[HSE03] Mo3WS8 [Cm]: calculated bandgap energy = 1.17 eV
[rev-vdW-DF2] Ga2AsCl [P-6m2]: calculated bandgap energy = 0.40 eV
[GW (G0W0@PBE)] AlInO3 [P6_3/mmc], lattice parameters set to InGaO3 values: calculated bandgap energy = 3.10 eV
[r²SCAN] W2TeO9 [Cmmm], -3.6% [001] uniaxial strain: calculated bandgap energy = 1.08 eV
[PBE+D3(BJ)] Ag2Mg [Cmcm], under 12 GPa pressure: calculated bandgap energy = 0.00 eV
[PBEsol] PtCo3GeSi3 [Pm], lattice parameters set to Co3NiGeSi3 values: calculated bandgap energy = 0.00 eV
[PBE0] AlSc2N3 [Immm]: calculated bandgap energy = 2.24 eV
[PBEsol] In2Ga2As3Sb [P3m1]: calculated bandgap energy = 0.00 eV
[HSE06] GaInY2N4 [R3m]: calculated bandgap energy = 2.10 eV
[PBEsol] ZrSeO4 [P2/m], under 7.5 GPa pressure: calculated bandgap energy = 0.86 eV
[HSE06] Al3As2Sb [I-4m2]: calculated bandgap energy = 1.87 eV
[r²SCANh] Li2ClF [P4/mmm]: calculated bandgap energy = 8.11 eV
[HSE06@PBE] GeHf2O6 [C222]: calculated bandgap energy = 6.01 eV
[r²SCAN] Bi2TiLa3O9 [Cmmm]: calculated bandgap energy = 0.00 eV
[LAK] SnCuPd2 [P-6m2]: calculated bandgap energy = 0.00 eV
[PBE] In3O4Br [P4/mmm], at 4 GPa: calculated bandgap energy = 0.00 eV